Simulation summary

Al₂Sc (Fd-3m, cubic), antisite disorder, S_LRO = 0.76, versus 1 for the ordered crystal and 0 for random site occupancy by GGA-PBEsol → typical nearest-neighbour Sc–Sc separation 3.20 Å, typical distance d(Sc–Al) to the closest Al atom 3.03 Å, typical nearest-neighbour Al–Al separation 2.64 Å
Al₃Sc (Pm-3m, cubic), randomly placed Sc atoms on Al sites, 16% of Al sites, equivalent to 12.0 per 100 total lattice sites by GGA-PBEsol → typical nearest-neighbour Sc–Sc separation 2.99 Å, typical distance d(Sc–Al) to the closest Al atom 2.87 Å, typical nearest-neighbour Al–Al separation 2.88 Å
ScSi (Cmcm), randomly placed Sc vacancies, 6.2 per 100 lattice sites, or 12% of the Sc sites by GGA-PBEsol → typical nearest-neighbour Sc–Sc separation 3.27 Å, typical distance d(Sc–Si) to the closest Si atom 2.73 Å, typical nearest-neighbour Si–Si separation 2.39 Å